Simulation summary

MeCpPtMe3 + HCOOH thermal ALD process for Pt on Pt(111), doses: 10 Pa for 2 s then 100 Pa for 10 s, with 5 s purges; a mean-field microkinetic model on rev-vdW-DF2 (worse than guessing on published processes) (remark: this model missed its lab check; the model has no sink for the precursor's carbon, so any that stays limits growth; self-limited growth, with solid C favoured); net Pt gain per ALD cycle at a substrate temperature of 400 °C: 0.35 atoms/nm²